dried a-SiO2 substrate with strained Si exposed at the surface and free OH at 1.4 groups/nm², SiH4 adsorbed, 1.45 nm² cell / transition-state theory on HSE06-D3(BJ)//r²SCAN+rVV10 (remark: not checked against measurements; one patch of a glass that a learned potential made; the slab has a lower form) / molecular desorption activation energy from the local Arrhenius slope at 250 °C: 0.29 eV / log10 of the rate coefficient for molecular desorption in s⁻¹ at 150 °C: 10.4 / log10 of the rate coefficient for molecular desorption in s⁻¹ at 250 °C: 11.1 / log10 of the rate coefficient for molecular desorption in s⁻¹ at 350 °C: 11.6 / log10 of the rate coefficient for molecular desorption in s⁻¹ at 450 °C: 11.9
W(110) (clean surface), bis(ethylbenzene)molybdenum adsorbed on a full inhibitor layer of butanal (bound by butanal → C4H7O* + ½ H2; 4.0 per nm²), less one molecule per cell,, 1.48 nm² cell / transition-state theory on optB88-vdW//r²SCAN+rVV10 (remark: not checked against measurements; with estimated vibrations) / molecular desorption activation energy from the local Arrhenius slope at 250 °C: 1.13 eV / log10 of the rate coefficient for molecular desorption in s⁻¹ at 150 °C: 4.9 / log10 of the rate coefficient for molecular desorption in s⁻¹ at 250 °C: 7.5 / log10 of the rate coefficient for molecular desorption in s⁻¹ at 350 °C: 9.3
amorphous Al2O3 film surface with an areal OH density of 7.2/nm², dicarbonyl(methylcyclopentadienyl)(nitrosyl)molybdenum adsorbed on a full inhibitor layer of (dimethylamino)trimethylsilane (bound by SiMe3(NMe2) + H* → SiC3H9* + C2H7N; 2.7 per nm²), 1.11 nm² cell / transition-state theory on ωB97M-V//r²SCAN+rVV10 (remark: not checked against measurements; one patch of a glass that a learned potential made; the slab has a lower form; with estimated vibrations) / molecular desorption activation energy from the local Arrhenius slope at 250 °C: 0.74 eV / log10 of the rate coefficient for molecular desorption in s⁻¹ at 150 °C: 9.0 / log10 of the rate coefficient for molecular desorption in s⁻¹ at 250 °C: 10.7 / log10 of the rate coefficient for molecular desorption in s⁻¹ at 350 °C: 11.9
OH- and NH-terminated β-Si3N4(0001) (6.0 OH/nm², 6.0 NH/nm²), MoOF4 adsorbed, 1.50 nm² cell / transition-state theory on ωB97M-V//r²SCAN+rVV10 (remark: not checked against measurements; includes a surface proton's move; the slab has a lower form) / molecular desorption activation energy from the local Arrhenius slope at 250 °C: 1.07 eV / log10 of the rate coefficient for molecular desorption in s⁻¹ at 150 °C: 4.4 / log10 of the rate coefficient for molecular desorption in s⁻¹ at 250 °C: 6.8 / log10 of the rate coefficient for molecular desorption in s⁻¹ at 350 °C: 8.5 / log10 of the rate coefficient for molecular desorption in s⁻¹ at 450 °C: 9.6